DFT (r2SCAN) run on Zr4CuP in P4/mcc finished: r.m.s. velocity on the Fermi surface = 2.94 10⁵ m/s, intraband plasma frequency for a-axis polarisation = 2.55 eV, ω_p (E ∥ b) = 2.55 eV, Drude plasma frequency for E ∥ c = 3.74 eV
DFT (r2SCAN) run on HgO in Pm-3m finished: r.m.s. velocity on the Fermi surface = 2.74 10⁵ m/s, intraband plasma frequency for a-axis polarisation = 2.14 eV, ω_p (E ∥ b) = 2.14 eV, Drude plasma frequency for E ∥ c = 2.14 eV
DFT (r2SCAN) run on SnHf2Sc in Cmcm finished: r.m.s. velocity on the Fermi surface = 2.64 10⁵ m/s
DFT (r2SCAN) run on Ta2Co3Ge in P63/mmc finished: r.m.s. velocity on the Fermi surface = 1.56 10⁵ m/s, intraband plasma frequency for a-axis polarisation = 2.20 eV, ω_p (E ∥ b) = 2.20 eV, Drude plasma frequency for E ∥ c = 1.99 eV
DFT (r2SCAN) run on Ti3WC4 in R-3m finished: r.m.s. velocity on the Fermi surface = 5.76 10⁵ m/s, intraband plasma frequency for a-axis polarisation = 4.36 eV, ω_p (E ∥ b) = 4.36 eV, Drude plasma frequency for E ∥ c = 4.39 eV
DFT (r2SCAN) run on Sr3Sn4 in Cmcm finished: r.m.s. velocity on the Fermi surface = 3.86 10⁵ m/s, intraband plasma frequency for a-axis polarisation = 2.79 eV, ω_p (E ∥ b) = 1.56 eV, Drude plasma frequency for E ∥ c = 2.20 eV
DFT (r2SCAN) run on BiAgPd2 in Fm-3m finished: r.m.s. velocity on the Fermi surface = 8.43 10⁵ m/s, intraband plasma frequency for a-axis polarisation = 5.92 eV, ω_p (E ∥ b) = 5.92 eV, Drude plasma frequency for E ∥ c = 5.92 eV
DFT (r2SCAN) run on RhSrP in P213 finished: r.m.s. velocity on the Fermi surface = 4.70 10⁵ m/s, intraband plasma frequency for a-axis polarisation = 2.43 eV, ω_p (E ∥ b) = 2.43 eV, Drude plasma frequency for E ∥ c = 2.43 eV